[PBE0-D3(BJ)/SMD//B3LYP-D4] aqueous reaction of water with the SiGe model cluster GeH2(SiH3)-SiH3 that breaks the Ge–Si bond, 1 additional explicit water molecule(s), neat water, direct mechanism without adduct (remark: this method missed its lab check): Gibbs energy of the reactant complex relative to the separated reactants (25 °C) = 16.4 kJ/mol, Gibbs energy of the transition state relative to the separated reactants (Ge-O forms, Ge-Si breaks and H transfer, 25 °C) = 201.0 kJ/mol, Gibbs energy of the product complex relative to the separated reactants (25 °C) = 41.6 kJ/mol
[DFT (r2SCAN)] substitutional Pt on the W site in amorphous W36Si14N50, mean of the per-site values (remark: not checked against measurements; a learned potential made the glass; only 1 site gave a value; sites were chosen for an easy hop of the host's atom): binding energy to a neighbouring W vacancy (positive if they attract) = 0.65 eV